DFT results

According to r2SCAN, AlH2Rb (Cmcm, orthorhombic) has a crystallographic density D_x of 2.23 g/cm³, an energy relative to competing phases of -2 meV/atom and a cohesive energy of 2.50 eV atom⁻¹.
At the r2SCAN level, Cu2O6TcZn (P-1, triclinic) shows a volume of 10.8 Å³/atom.
According to PBE, C2GaTa2Ti (P63/mmc, hexagonal) (non-spin-polarized) has a formation energy from the elements of -0.68 eV atom⁻¹.
According to PBE, CrSbO4 (I41md) has a net magnetization of 0.00 μB per atom.
At the r2SCAN level, Se4TaTl3 (I-43m, cubic) shows a net magnetization of 0.00 μB per atom.
According to r²SCAN+rVV10, GeHfO6Sr2 (P4/mbm, tetragonal) has a volume of 12.2 Å³/atom.
At the r²SCAN+D4 level, (SBr2Cl)(SO3Cl) (P-1) shows a crystallographic density D_x of 2.64 g/cm³.
According to r2SCAN, Ba2CrNbO6 (Fm-3m, cubic) has a volume of 13.0 Å³/atom.